Simulation summary

[LAK on r2SCAN geometries] InGaZnO4 in a low-density amorphous state at 5.53 g/cm³, O atom (bonded to 1 In and 2 Ga; 2.92 Å from the defect) at interstitial H (charge -1; as H on metal; nearest metals In at 1.8 Å, In at 2.3 Å, Ga at 3.2 Å, Zn at 3.5 Å and Ga at 3.5 Å) (remark: such values missed their lab check; a learned potential made the glass; usually not the lowest form at this charge): C_Q(¹⁷O) = 5.32 MHz